Computed values

formula  functional  remark  result  experiment
PtSn4/AlGaAs2(110) Schottky junction  r²SCAN with HSE06 band edges  this method failed its lab check  electron Schottky barrier 1.05 eV; hole Schottky barrier 0.69 eV  -
Zr/diamond(001) Schottky junction  r²SCAN with HSE06 band edges  this method failed its lab check  electron Schottky barrier 3.96 eV; hole Schottky barrier 1.34 eV  Zr on C (diamond): Schottky barrier for holes = 0.9 eV (single crystal, (100) face, p-type, oxygen-terminated surface, 2 A Zr, UPS)
C49-TiSi2/AlGaSb2(001) Schottky junction  r²SCAN with HSE06 band edges  this method failed a lab check: a barrier's change between two contacts on one III–V crystal; this method failed a lab check: a barrier's change between two nitrides or other such compounds on Si or Ge  electron Schottky barrier 0.45 eV; hole Schottky barrier 0.40 eV  -
Cu(111) on a CaCO3(10−14) substrate  r²SCAN+rVV10 with HSE06 band edges  -  electron Schottky barrier 3.67 eV  -
Ni2P/AlGaN2(10-10) Schottky junction  r²SCAN with HSE06 band edges  this method failed its lab check  electron Schottky barrier 1.67 eV; hole Schottky barrier 2.52 eV  -
CuZn(110) on a β-gallia-structured Ga2O3(010) substrate  r²SCAN+rVV10 with HSE06 band edges  -  electron Schottky barrier 1.58 eV  -
cubic TmAu(100)/monoclinic As2Te3(201) interface  r²SCAN+rVV10 with HSE06 band edges  this method failed a lab check: a barrier's change between two metals on one substrate; 4f levels left out  electron Schottky barrier 0.28 eV; hole Schottky barrier 0.38 eV  -
Pm-3m LaSn3(100) on R-3c Cr2O3(10-11)  r²SCAN+rVV10 with HSE06 band edges  this method failed a lab check: a barrier's change between two metals on one substrate  electron Schottky barrier 1.98 eV; hole Schottky barrier 2.57 eV  -
Re(0001) on a CeO2(111) substrate  r²SCAN+rVV10 with HSE06 band edges  -  electron Schottky barrier 0.77 eV  -
hexagonal Zr5Al3C(10-10)/orthorhombic NiFe2O4(100) [spinel (110)] interface  r²SCAN+rVV10 with HSE06 band edges  this method failed a lab check: a barrier's change between two metals on one substrate  electron Schottky barrier 0.81 eV; hole Schottky barrier 1.70 eV  -
Ru(0001) on a Nb2O5(110) substrate  r²SCAN+rVV10 with HSE06 band edges  -  electron Schottky barrier 0.97 eV  -
Ta2B on Ge(110)  r²SCAN with HSE06 band edges  this method failed its lab check  electron Schottky barrier 0.49 eV; hole Schottky barrier 0.16 eV  -
ScRe2/α-Ga2O3(0001) Schottky junction  r²SCAN with HSE06 band edges  this method failed its lab check  electron Schottky barrier 0.39 eV; hole Schottky barrier 4.23 eV  -
Co(0001) on a PbWO4(001) substrate  r²SCAN+rVV10 with HSE06 band edges  -  electron Schottky barrier 1.45 eV  -
Ru on 6H-SiC(0001)  r²SCAN with HSE06 band edges  this method failed its lab check  electron Schottky barrier 1.68 eV; hole Schottky barrier 1.23 eV  -
monolayer WSi2N4 on Cd(10-10)  r²SCAN+rVV10 with HSE06 band edges  this method failed a lab check: a barrier's change between two contacts, against spectra  electron Schottky barrier 0.958 eV; hole Schottky barrier 1.736 eV  -